Calculated properties

1. Sr5Se7 in P-1: r2SCAN and r2SCAN+rVV10 low-frequency dielectric constant 11.8